DFT results

## orthorhombic HfO2 in Pca2_1, N_O, O site with Hf coordination number 4 and average bond distance 2.18 Å, supercell moment 0 μB for charge +7, 1 μB for charge +6
DD-r²SCAN results
remark: it has rearranged away from the named sites; a lower electronic state was found; one charge is never the lowest (negative U); an unsure charge correction; one vibration describes it poorly; a lower structure may be missing; such values missed their lab check
Huang Rhys factor (charge +7, from the geometry of charge +6): 50
effective phonon energy (charge +7, along the +7/+6 configuration coordinate): 52 meV
Huang Rhys factor (charge +6, from the geometry of charge +7): 160
effective phonon energy (charge +6, along the +7/+6 configuration coordinate): 24 meV

## (001)Ge/GeO2 structure, O atom (bonded to 2 Ge at 1.69 to 1.88 Å with an angle of 122°; 1.9 Å from the defect's centre; 5.3 Å into the amorphous GeO2 from the interface) at a Ge dangling bond (backed by three O) (charge -1; 3.4 Å into the amorphous GeO2 from the interface) in a stack
r²SCAN ΔSCF on HSE06 geometries results
remark: atoms' shifts narrowly missed their lab check; one small model of the interface
core-level O 1s binding-energy shift (relative to the mean line inside the amorphous GeO2 without the defect): -2.05 eV

## rutile GeO2, Os_Ge, charge state +2
r2SCAN results
remark: such values missed their lab check
initial-state O 1s binding-energy shift from the perfect crystal (mean over 4 atoms 1.9 Å from the defect's centre, the lower in value of 2 sorts there): 1.66 eV
initial-state O 1s binding-energy shift from the perfect crystal (mean over 2 atoms 1.9 Å from the defect's centre, the higher in value of 2 sorts there): 2.04 eV
initial-state Ge 2p binding-energy shift from the perfect crystal (mean over 2 atoms 3.0 Å from the defect's centre): 0.56 eV
initial-state O 1s binding-energy shift from the perfect crystal (mean over 4 atoms 3.3 Å from the defect's centre): 0.57 eV
initial-state O 1s binding-energy shift from the perfect crystal (mean over 3 atoms 3.5 Å from the defect's centre): 0.58 eV
initial-state Ge 2p binding-energy shift from the perfect crystal (mean over 2 atoms 3.5 Å from the defect's centre): 0.73 eV

## amorphous 2:3:1 indium-gallium-zinc oxide, O atom (bonded to 1 In and 2 Ga; 3.95 Å from the defect) at an O vacancy (charge 0; the missing O was bonded to 2 In and 2 Ga; nearest metals Ga at 1.6 Å, In at 2.0 Å, In at 2.2 Å, Ga at 2.2 Å and Zn at 3.5 Å)
HSE06 on r²SCAN geometries results
remark: such values missed their lab check; a learned potential made the glass
quadrupole coupling C_Q of ¹⁷O: 6.02 MHz

## TaN in P-6m2, interstitial Zn
RPBE on r²SCAN geometries results
remark: not checked against measurements
solution energy (against bulk Zn): 9.53 eV

## low-cristobalite SiO2(101) (single-silanol coverage: 4.9 nm⁻²), loss peak (mostly the O-H stretch of weakly hydrogen-bonded OH bonded to Si) in the infrared difference spectrum (after less before, reacting groups only, field normal to the surface, 20 cm-1 line width) of the step O-MoCl4* + H2S → O-MoCl3(SH)* + HCl (earlier: MoCl5 binds at O-H and loses Cl as HCl), in-plane cell area of 1.6 nm²
r²SCAN+rVV10 results
remark: such values missed their lab check in r2SCAN+rVV10; the product may have lower forms
harmonic wavenumber: 3699 cm-1

## 4H-SiC, (B_Si–Cl_C) defect complex, most stable geometry for each charge state
DD-r²SCAN results
remark: not checked against measurements
relaxation volume (charge 0): 5.4 Å³
slope of the formation energy with tensile biaxial strain in the (001) plane (charge 0): -193 meV/%
slope of the formation energy with tensile strain under uniaxial stress along [100] (charge 0, minimum over orientations): -112 meV/%
slope of the formation energy with tensile strain under uniaxial stress along [100] (charge 0, maximum over orientations): -49 meV/%

## amorphous In-Ga mixed oxide with a molar In-to-Ga ratio of 2:1, Ga atom (bonded to 5 O at 1.86 to 2.18 Å), undefected host, quenched structure no. 3
r²SCAN with semicore states results
remark: such values missed their lab check; a learned potential made the glass
quadrupole coupling C_Q of ⁷¹Ga: 16.2 MHz

## the reaction 3 Zr(CH3)2Cp2(g) + 2 SiCl4(g) → ZrSi2(s) + 2 ZrCl4(g) + 6 C2H4(g) + 12 C2H2(g)
r²SCAN+rVV10//rev-vdW-DF2 results
remark: this method missed its lab check, putting depositions too far uphill
electronic reaction energy: 30.79 eV
reaction free energy with each gas at 1 bar (200 °C): 17.63 eV
reaction free energy with each gas at 1 bar (300 °C): 15.15 eV
reaction free energy with each gas at 1 bar (400 °C): 12.67 eV

## amorphous In-Ga-Zn oxide (In:Ga:Zn = 2:1:3), O atom (of a hydroxyl; neighbours Ga at 1.94 Å (which has 4 O), Zn at 2.03 Å (4 O), Zn at 2.28 Å (5 O); H at 0.986 Å; 0.99 Å from the defect) at interstitial H (charge -1; as a hydroxyl; nearest metals Zn at 2.4 Å, Ga at 2.4 Å, Zn at 2.4 Å, Zn at 2.7 Å and Ga at 3.1 Å)
HSE06 ΔSCF on r²SCAN geometries results
remark: a learned potential made the glass; it may ionize in a larger cell; metals trap two of the electrons, and in HSE06 such forms are almost never as stable as charge +1; without the cell's charged background, about 0.2 eV higher per unit of positive charge
core-level O 1s binding-energy shift (relative to its element's mean in the defect-free film): 1.90 eV

## amorphous Ga-Zn mixed oxide with a molar Ga-to-Zn ratio of 1:5, O atom (bonded to 4 Zn; 2.80 Å from the defect) at interstitial H (charge +1; as a hydroxyl; nearest metals Zn at 2.4 Å, Zn at 2.4 Å, Zn at 2.5 Å, Zn at 2.6 Å and Zn at 2.8 Å)
r2SCAN results
remark: not checked against measurements; a learned potential made the glass; includes a lasting rearrangement of the glass; without the cell's charged background, about 0.2 eV higher per unit of positive charge; with the core hole its sign may differ
initial-state O 1s binding-energy shift (relative to its element's mean in the defect-free film): 0.00 eV
initial-state O 1s binding-energy shift (relative to the same atom without the defect): -0.19 eV

## tetragonal Ti2N in P4_2/mnm, S diffusing interstitially, S sitting on an N site, N displaced, slowest direction, in-plane (001)
PBEsol + harmonic transition-state theory on rescaled r²SCAN geometries and vibrations results
remark: not checked against measurements; the lowest interstitial has a host atom off its site, which may take a high barrier to reach; in the undisturbed crystal it would dissolve less, bind to vacancies more strongly and perhaps move faster; one saddle of the network is mostly a move of host atoms, with an assumed prefactor; reaching this path from the most stable site may cost more
log10 of the diffusivity in m²/s (100 °C): -45.8
log10 of the diffusivity in m²/s (400 °C): -28.4
log10 of the diffusivity in m²/s (800 °C): -20.4
activation energy of diffusion (Arrhenius slope at 400 °C): 2.88 eV
log10 of the diffusion prefactor D0 in m²/s (400 °C): -6.9